DFT-r2SCAN run on AlNpF6 in Fm-3m, 237Np Mössbauer spectrum finished: Np Mössbauer isomer shift with respect to NpAl2 = 39 mm/s
DFT-r2SCAN run on antiperovskite La3AlC finished: interband part of Im ε(ω) at a photon energy of 0.5 eV = 31, interband part of Im ε(ω) at a photon energy of 0.75 eV = 25, interband part of Im ε(ω) at a photon energy of 1 eV = 21, interband part of Im ε(ω) at a photon energy of 1.25 eV = 23, interband part of Im ε(ω) at a photon energy of 1.5 eV = 22, interband part of Im ε(ω) at a photon energy of 2 eV = 18
DFT-r2SCAN run on IrSi3P3 in P1 finished: compression modulus = 145 GPa
r2SCAN+rVV10 run on C8H10ClN3O in P-1 finished: 44 component of the elastic stiffness tensor in Voigt notation = 5.1 GPa, 55 component of the elastic stiffness tensor in Voigt notation = 6.0 GPa, 66 component of the elastic stiffness tensor in Voigt notation = 9.8 GPa, 14 component of the elastic stiffness tensor in Voigt notation = 3.4 GPa, 15 component of the elastic stiffness tensor in Voigt notation = -1.3 GPa, 16 component of the elastic stiffness tensor in Voigt notation = 11.0 GPa
r2SCAN shifted to the HSE06 gap run on CaPb(CO3)2 in R-3 finished: direct absorption edge (α = 1 μm⁻¹) = 5.79 eV, theoretical absorption onset relative to the band gap = 0.18 eV, direct absorption edge (α = 10 μm⁻¹) = 5.85 eV, absorption coefficient at 589 nm from direct transitions = 0.00 per μm, ideal solar conversion efficiency of a 0.5 micron thick PV cell without phonon-assisted absorption = 0.0 %
DFT-r2SCAN run on MgTa2Pt9 in P4/mmm finished: small-sphere absorption in water over the 400–700 nm range = 6.8 μm²/μm³, small-sphere absorption in water over the 700–1350 nm range = 2.4 μm²/μm³
DFT-r2SCAN run on Dy(HCO2)3 in R3m (remark: 4f levels left out) finished: band gap pressure coefficient = -19.5 meV/GPa, theoretical volume deformation potential of the band gap aV = 1.84 eV, theoretical derivative of the smallest direct gap with respect to ln V = 1.84 eV, bulk modulus B = 94.3 GPa
DFT-r2SCAN run on Ti4Rh5Zn in P4/mmm finished: average Bader volume of Ti = 9.3 Å³, average Bader volume of Rh = 19.1 Å³, average Bader volume of Zn = 11.6 Å³
r2SCAN+rVV10 run on C12H12HgI2N2 in P-1 finished: cell volume per atom = 12.3 A^3/atom
DFT-r2SCAN run on Ti2Nb2Mo3 in C2/m finished: ε1 at 633 nm = -4.3, dielectric loss factor ε″ at 633 nm wavelength = 28
r2SCAN shifted to the HSE06 gap run on NaEuP2O7 in P21/c finished: index of refraction for b-polarized light (589 nm) = 1.70, refractive index (589 nm, 49° from c) = 1.70, RI at 589 nm (vibration direction 27° from a) = 1.83
DFT-r2SCAN run on Mo3AlB4 in Pmmm finished: enthalpy of formation = -0.44 eV atom⁻¹
DFT-r2SCAN run on TlAgHfSeS2 in P21/m finished: magnitude of e²qQ/h at the Hf site = 729 MHz, highest Hf NQR frequency = 148 MHz, electric field gradient Vzz at Se = 15.3 ×10²¹ V/m², EFG asymmetry parameter η at the Se site = 0.28
DFT-r2SCAN run on SrCa6Ag2 in C2/m finished: bare intraband plasma frequency ħω_p = 3.33 eV, minimum Drude plasma frequency over polarization directions = 3.04 eV, lowest plasmon energy = 3.92 eV, width of the transparent region above the plasmon frequency = 0.00 eV, plasmonic FOM (−Re ε/Im ε) at 633 nm = 1.9, fraction of incident sunlight absorbed by an opaque specimen = 25 %
DFT-r2SCAN run on Ba3PbF8 in I4/mmm finished: enthalpy of formation = -3.77 eV atom⁻¹
DFT-r2SCAN run on V6MoFe5 in Immm finished: theoretical electronic band gap = 0.00 eV